Calculated properties

Formula, Space group, Theory, Average volume per atom [Å^3/atom]
InAl2P2As, P63mc, DFT (r2SCAN), 23
Pd3CuAu4, Cmmm, DFT (r2SCAN), 16
FeCo4Pd2Pt3, Pmm2, PET-OMat-S (machine-learned potential), 14
Mg3RuPd2Ge3, P-62m, hybrid DFT (HSE06), 16
ScCuSeS, Cm, hybrid DFT (HSE06), 20
TiNbO4, I41md, DFT (PBEsol), 11
Zr4C3O, Cmmm, DFT (PBEsol), 13
ordered IrIn0.2Al0.8, P4/mmm, DFT (PBEsol), 14
Mo5Pt4, I4/mmm, DFT (PBEsol), 15
La3IrSn3Ge2, P-62m, PET-OMat-S (machine-learned potential), 25
La6AgGa, I4/mmm, DFT (r2SCAN), 32
Sc6IrRh3Sn2, I4mm, DFT (PBEsol), 18